DFT-PBE run on Pb2SSe (Cm) finished: θD^el = 158.9 K
r2SCAN+SOC run on Hf4Zr2TiIrSi8 (Pm) finished: density of states N(E) averaged over approximately EF ± 0.4 eV = 0.380 states/eV per atom